Calculations on monoclinic InGa2Al3N6 in Cm (+1.5% axial strain in the [100] direction) with MACE-MPA-0 (machine-learned potential) yield a strain-induced change in total energy of 2.259 meV per atom and a stress along the uniaxial loading direction (positive for tension) of 4.132 GPa.
Calculations on rhombohedral ordered AlP0.5As0.5 in R-3m ((0001) in-plane biaxial strain of +2%, no out-of-plane cell relaxation) with MACE-MPA-0 (machine-learned potential) yield a strain-induced change in total energy of 8.833 meV per atom and an average in-plane normal stress (+ tensile, − compressive) of 3.927 GPa.
With PET-MAD-S 1.6 (machine-learned potential), we obtain for tetragonal ordered Cd0.5Zn0.5S in P-4m2 (biaxially strained by -1.5% in the (001) plane) a strain-induced change in total energy of 1.972 meV per atom and an average in-plane normal stress (+ tensile, − compressive) of -0.972 GPa.
Calculations on trigonal Te in P3221 (-1.6% uniaxial strain along [1-100]) with SevenNet-l3i5 (machine-learned potential) yield a strain-induced change in total energy of 0.200 meV per atom and a stress along the uniaxial loading direction (positive for tension) of -0.113 GPa.
Calculations on rhombohedral MoS2 (biaxially strained by +0.75% in the (0001) plane) with MACE-MPA-0+D3(BJ) (machine-learned potential) yield a strain-induced change in total energy of 2.306 meV per atom and an average in-plane normal stress (+ tensile, − compressive) of 2.762 GPa.
With PBE, we obtain for orthorhombic LaAsTe in Pnma (biaxially strained by +2.4% in the (001) plane) a strain-induced change in total energy of 11.36 meV per atom and an average in-plane normal stress (+ tensile, − compressive) of 2.552 GPa.
With MACE-MPA-0 (machine-learned potential), we obtain for Mo5Si3 in P63/mcm (-3% uniaxial strain along [0001]) a strain-induced change in total energy of 14.69 meV per atom and a stress along the uniaxial loading direction (positive for tension) of -11.43 GPa.
With PET-OMat-S (machine-learned potential), we obtain for orthorhombic TaVO5 in Pmn21 (biaxially strained by -1.5% in the (100) plane) a strain-induced change in total energy of 4.846 meV per atom and an average in-plane normal stress (+ tensile, − compressive) of -4.042 GPa.
With PBEsol, we obtain for tetragonal SnSb2Te4 in I-4m2 (under uniaxial strain of -3% in the [001] direction, other dimensions fixed) a strain-induced change in total energy of 9.222 meV per atom and a stress along the uniaxial loading direction (positive for tension) of -3.151 GPa.
Calculations on tetragonal AsF5 in I4/m (biaxially strained by +0.8% in the (001) plane) with PBE+D3 (remark: doubtful: it relaxed to a cell whose proportions differ from the given one's by over 8%) yield a strain-induced change in total energy of 0.481 meV per atom and an average in-plane normal stress (+ tensile, − compressive) of 0.723 GPa.
Calculations on rhombohedral SrSnHfZrO6 in R3m (biaxially strained by -0.5% in the (0001) plane) with CHGNet 0.3.0 (machine-learned potential) yield a strain-induced change in total energy of 0.343 meV per atom and an average in-plane normal stress (+ tensile, − compressive) of -0.756 GPa.
With Tersoff (force field), we obtain for monoclinic ordered Si0.125Ge0.875 in Cm (biaxially strained by +1% in the (010) plane) a strain-induced change in total energy of 2.435 meV per atom and an average in-plane normal stress (+ tensile, − compressive) of 1.722 GPa.